Within transition-state theory on r2SCAN+rVV10, the reaction [C4H3S]* + HfCp(NMe2)3 → NMe2* + [C4H3S]Hf(C5H5)(NMe2)2* (HfCp(NMe2)3 = (cyclopentadienyl)tris(dimethylamido)hafnium) at a full inhibitor layer of thiophene (bound by thiophene → C4H3S* + ½ H2; 4.7 per nm²) on bare Cu(111) surface (1.48 nm² cell, gas at 10 Pa) (remark: not checked against measurements; a structure isn't fully relaxed; from a constrained structure, not a true saddle; the final products' energy is unknown; with estimated vibrations) is found to have a log10 of the net turnover frequency in s⁻¹ at 150 °C, neglecting competing reactions of -42.5, a log10 of the net turnover frequency in s⁻¹ at 250 °C, neglecting competing reactions of -34.9 and a log10 of the net turnover frequency in s⁻¹ at 350 °C, neglecting competing reactions of -29.7.
The reaction Ru(PhEt)(Et-chd) → Ru(PhEt)* + Et-chd (Ru(PhEt)(Et-chd) = (1-ethyl-1,4-cyclohexadiene)(ethylbenzene)ruthenium) on clean amorphous HfO2 (1.19 nm² cell) was studied in r2SCAN+rVV10 (remark: not checked against measurements; one patch of a glass that a learned potential made), where its ΔE_rxn (separated reactants → adsorbed products) equals -1.38 eV and its energy of the separated products relative to the separated reactants equals -0.46 eV.
The reaction Ru(tmm)(CO)3 → Ru(tmm)(CO)2* + CO* (Ru(tmm)(CO)3 = tricarbonyl(trimethylenemethane)ruthenium) at a full inhibitor layer of methanesulfonic acid (bound by MeSO3H → CH3SO3* + ½ H2; 5.6 per nm²), less one molecule per cell, on bare TiN(100) (1.78 nm² cell) was studied in r2SCAN+rVV10 (remark: its electronic state is in doubt), where its transition-state Bader charge of the reacting Ti atom equals 1.90 e, its transition-state Bader charge of the reacting Ru atom equals 0.86 e and its transition-state Bader charge of the reacting C atom equals 1.22 e.
Within transition-state theory on r2SCAN+rVV10 (no better than guessing on published processes), the initial uptake of tetrakis(ethylmethylamido)hafnium with no inhibitor on bare Cu(111) versus α-cristobalite SiO2(101) with 4.9 single silanols per nm² (precursor at 10 Pa) (remark: this method missed its lab check on sticking probabilities; first steps on ideal surfaces, not a film's selectivity; this approach missed its lab check on selectivity; uptake on Cu(111) may be too high; uptake on hydroxylated cristobalite may be too high) is found to have a log10 uptake-rate ratio, Cu(111) vs. silanol-terminated cristobalite, at 150 °C of 0.0, a log10 uptake-rate ratio, Cu(111) vs. silanol-terminated cristobalite, at 250 °C of 0.0 and a log10 uptake-rate ratio, Cu(111) vs. silanol-terminated cristobalite, at 350 °C of 0.0.
The reaction [C4H9O3P]H* + MoF6 → [C4H9O3P]MoF5* + HF at a full inhibitor layer of butylphosphonic acid (bound by BuPO3H2 → PC4H10O3* + ½ H2; 5.4 per nm²), less one molecule per cell, on bare W(110) surface (1.48 nm² cell, gas at 10 Pa) was studied in transition-state theory on optB88-vdW//r2SCAN+rVV10 (remark: not checked against measurements; a higher saddle may lie on the way; an unconfirmed saddle; the reference layer relaxed to a lower form; with estimated vibrations), where its Arrhenius Ea of the reaction from the adsorbed state at 400 °C equals 0.95 eV, its log10 of the first-order rate constant for reaction of the adsorbed species, in s⁻¹, at 400 °C equals 6.1 and its log10 of the reactive uptake coefficient at 400 °C equals 0.0.
H2 adsorbed on β-Si3N4(0001) with 6.0 OH and 6.0 NH per nm², carrying the product of O-H* + Ru(PhEt)(Et-chd) → O-Ru(PhEt)(Et-chd·H)* (1.50 nm² cell) was studied in transition-state theory on r2SCAN+rVV10 (remark: not checked against measurements; the slab has a lower form), where its lg(A/s⁻¹) for desorption of the undissociated molecule, T = 250 °C equals 12.8, its log10 k_des (k_des in s⁻¹) for desorption of the intact molecule at 150 °C equals 12.9, its log10 k_des (k_des in s⁻¹) for desorption of the intact molecule at 250 °C equals 12.9, its log10 k_des (k_des in s⁻¹) for desorption of the intact molecule at 350 °C equals 12.9 and its log10 k_des (k_des in s⁻¹) for desorption of the intact molecule at 450 °C equals 12.8.
Within optB88-vdW//r2SCAN+rVV10, the reaction [C8H18O3P]* + MoO2Cl2 → Cl* + [C8H18O3P]MoO2Cl* at a full inhibitor layer of octylphosphonic acid (bound by OctPO3H2 → PC8H18O3* + ½ H2; 5.9 per nm²) on bare Mo(110) surface (1.54 nm² cell) (remark: not checked against measurements; a structure isn't fully relaxed; from a constrained structure, not a true saddle; its electronic state is in doubt) is found to have a ΔETS (vs. separated reactants) of 4.35 eV and an Ea from the adsorbed state of 5.00 eV.
The reaction Mo(PhEt)(PhEt·H)* + H2 → Mo(PhEt·H)(H2)* + PhEt on amorphous Al2O3 with adsorbed O-Mo(PhEt)(PhEt·H)* (OH density 7.2 per nm²) from the addition of bis(ethylbenzene)molybdenum to O-H* with no gas-phase byproduct (2.22 nm² cell, gas at 10 Pa) was studied in transition-state theory on ωB97M-V//r2SCAN+rVV10 (remark: not checked against measurements; a lower path may exist; one patch of a glass that a learned potential made; the adsorbed product is no minimum; the slab has a lower form; with estimated vibrations), where its log10 of the net turnover frequency in s⁻¹ at 150 °C, neglecting competing reactions equals -18.2, its log10 of the net turnover frequency in s⁻¹ at 250 °C, neglecting competing reactions equals -13.0, its log10 of the net turnover frequency in s⁻¹ at 350 °C, neglecting competing reactions equals -9.6 and its log10 of the net turnover frequency in s⁻¹ at 450 °C, neglecting competing reactions equals -7.1.